Calculated properties

[HSE06 on r²SCAN geometries] amorphous In-Ga-Zn oxide (In:Ga:Zn = 1:3:6), O atom (bonded to 4 Zn; 3.30 Å from the defect) at an O vacancy (charge +2; the missing O was bonded to 1 Ga and 3 Zn; nearest metals Ga at 2.1 Å, Zn at 2.4 Å, Zn at 2.4 Å, Zn at 2.6 Å and Zn at 2.9 Å) (remark: such values missed their lab check; a learned potential made the glass; includes a lasting rearrangement of the glass): electric quadrupole coupling constant C_Q of the O-17 nucleus = 1.20 MHz
[DFT-r2SCAN] InGaZnO₄ quenched into the amorphous state at 3 K ps⁻¹, O atom (bonded to 3 Ga; 2.48 Å from the defect) at interstitial H (charge -1; as a hydroxyl; nearest metals Ga at 2.4 Å, In at 2.5 Å, In at 2.8 Å, In at 3.2 Å and Zn at 3.3 Å) (remark: such values missed their lab check; a learned potential made the glass; it may ionize in a larger cell; metals trap two of the electrons, and in HSE06 such forms are almost never as stable as charge +1; includes a lasting rearrangement of the glass): electric quadrupole coupling constant C_Q of the O-17 nucleus = 5.61 MHz, quadrupolar asymmetry parameter η_Q = 0.36
[HSE06 on r²SCAN geometries] a-InGaZnO (In:Ga:Zn = 5:1:6), O atom (bonded to 1 In, 1 Ga and 2 Zn; 3.29 Å from the defect) at an O vacancy holding one H (charge +1; as H on metal; the missing O was bonded to 1 In and 3 Zn; nearest metals Zn at 1.8 Å, In at 2.1 Å, Zn at 2.4 Å, Zn at 2.4 Å and In at 3.6 Å) (remark: such values missed their lab check; a learned potential made the glass): electric quadrupole coupling constant C_Q of the O-17 nucleus = -3.32 MHz
[HSE06 on r²SCAN geometries] a-InGaZnO (In:Ga:Zn = 2:1:1), O atom (bonded to 3 In; 3.24 Å from the defect) at an O vacancy (charge +2; the missing O was bonded to 2 In and 1 Ga; nearest metals In at 2.3 Å, Ga at 2.4 Å, In at 2.4 Å, In at 2.7 Å and Ga at 3.5 Å) (remark: such values missed their lab check; a learned potential made the glass; includes a lasting rearrangement of the glass): electric quadrupole coupling constant C_Q of the O-17 nucleus = 3.81 MHz
[LAK on r²SCAN geometries] non-crystalline In-Ga oxide of metal composition In:Ga = 1:1, O atom (bonded to 2 In and 1 Ga; 3.91 Å from the defect) at interstitial H (charge -1; as H on metal; nearest metals Ga at 1.5 Å, In at 1.9 Å, In at 3.1 Å, Ga at 3.2 Å and Ga at 3.2 Å) (remark: such values missed their lab check; a learned potential made the glass; usually not the lowest form at this charge): electric quadrupole coupling constant C_Q of the O-17 nucleus = 5.23 MHz
[HSE06 on r²SCAN geometries] a-InGaZnO (In:Ga:Zn = 1:1:4), O atom (bonded to 4 Zn; 3.74 Å from the defect) at interstitial H (charge +1; as a hydroxyl; nearest metals Zn at 2.3 Å, Zn at 2.4 Å, Zn at 2.4 Å, Zn at 2.6 Å and Zn at 2.7 Å) (remark: such values missed their lab check; a learned potential made the glass; includes a lasting rearrangement of the glass): electric quadrupole coupling constant C_Q of the O-17 nucleus = -2.19 MHz
[LAK on r²SCAN geometries] amorphous In-Ga-Zn oxide (In:Ga:Zn = 3:1:1), O atom (bonded to 2 In and 1 Ga; 2.70 Å from the defect) at interstitial H (charge -1; as H on metal; nearest metals Ga at 1.6 Å, Ga at 2.1 Å, Ga at 3.1 Å, In at 3.2 Å and In at 3.2 Å) (remark: such values missed their lab check; a learned potential made the glass; usually not the lowest form at this charge): electric quadrupole coupling constant C_Q of the O-17 nucleus = 4.31 MHz
[HSE06 on r²SCAN geometries] a-InGaZnO (In:Ga:Zn = 1:3:2), O atom (bonded to 1 Ga and 2 Zn; 2.44 Å from the defect) at interstitial H (charge -1; as H on metal; nearest metals Ga at 1.5 Å, Zn at 2.5 Å, In at 2.5 Å, Ga at 3.0 Å and Zn at 3.4 Å) (remark: such values missed their lab check; a learned potential made the glass; usually not the lowest form at this charge): electric quadrupole coupling constant C_Q of the O-17 nucleus = 6.82 MHz